Simulation summary

At the HSE level, a neutral Sb vacancy in Sr5Ge2Sb (Fmmm) (32-atom cell, from the pure elements) (remark: doubtful: it includes the strain energy of another functional's geometry) shows a defect formation enthalpy ΔH_f of 3.6 eV. According to SCAN, a neutral magnesium vacancy defect (Vac_Mg) (site 2 of 2) in trigonal Mg4SnSiO8 (P3m1) (pure-element reservoirs, 42-atom supercell) (remark: doubtful: it includes the strain energy of another functional's geometry) has a defect formation enthalpy ΔH_f of 10.8 eV. According to r²SCAN, a neutral molybdenum vacancy defect (Vac_Mo) in cubic HfMoCr4 (F-43m) (pure-element reservoirs, 24-atom supercell) has a defect formation enthalpy ΔH_f of 4.4 eV. According to r²SCAN, a neutral P-on-Al antisite (site 3 of 3) in GaAl3As2P2 (Pm) (32-atom cell, from the pure elements) has a defect formation enthalpy ΔH_f of 3.5 eV.